{"compound": "BiCu15MgZn8Ge7S32", "space_group": "P-4, no. 81", "method": "r2SCAN", "density [g/cm³]": 4.42, "energy above the convex hull of competing phases [meV/atom]": 29, "cohesive energy (E_coh) [eV/atom]": 3.63}
{"compound": "Rb4MgW2O6F6", "space_group": "R-3m, no. 166", "method": "derived from HSE06, and from the study of self-trapping (r2SCAN, with the carrier's self-interaction removed), with any spin-orbit correction", "calculated Eg (incl. any SOC shift) − small electron polaron level depth [eV]": 3.43}
{"compound": "covellite CuS", "space_group": "P63/mmc", "system": "(10-10) surface", "method": "r2SCAN", "work function Φ [eV]": 5.2}
{"compound": "CsCu2PaSe4", "space_group": "C2/m, no. 12", "method": "r2SCAN", "K0 [GPa]": 26}
{"compound": "TaMo2Te5I", "space_group": "Pmmn, no. 59", "system": "(010)-oriented surface", "method": "r2SCAN", "E_surf [J/m²]": 0.0}
{"compound": "Ra5Nb10O19", "space_group": "I4/mmm, no. 139", "method": "r2SCAN", "calculated energy gap [eV]": 0.0}
{"compound": "HfZr3Sn4O12", "space_group": "P1, no. 1", "method": "HSEsol", "V/N [Å3/atom]": 13}
{"compound": "TiGa2Ge", "space_group": "I4/mmm, no. 139", "method": "r2SCAN", "net spin moment [μB per atom]": 0.0}
{"compound": "BaNi2P4", "space_group": "Cccm, no. 66", "system": "(101)-oriented surface, spin-paired calculation", "method": "r2SCAN", "E_surf [J/m²]": 0.7}
{"compound": "NiAs-type IrSn", "system": "(21-30)-oriented surface", "method": "r2SCAN", "work function Φ [eV]": 4.6}
{"compound": "Co3Ni2BeGe3", "space_group": "P63/mcm", "system": "(11-20) surface", "method": "r2SCAN", "work function Φ [eV]": 4.9}
{"compound": "Pb2GeO6", "space_group": "Pbcn, no. 60", "method": "r2SCAN", "net spin moment [μB per atom]": 0.0}
{"compound": "La2Lu3YMoSb2", "space_group": "Amm2, no. 38", "system": "(010)-oriented surface", "method": "r2SCAN", "E_surf [J/m²]": 0.9}
{"compound": "CsTi2Nb4Sb6", "space_group": "C2/m, no. 12", "method": "r2SCAN+rVV10", "density [g/cm³]": 6.53, "energy above the convex hull of competing phases [meV/atom]": 67, "cohesive energy (E_coh) [eV/atom]": 4.60, "DOS(EF) [per eV per atom]": 0.54}
{"compound": "HgP2", "space_group": "P63/mmc", "method": "G₀W₀@r2SCAN", "calculated Eg^QP (G₀W₀) [eV]": 0.72}
{"compound": "Y6Zr6N11", "space_group": "C2/m", "method": "r2SCAN", "net spin moment [μB per atom]": 0.0}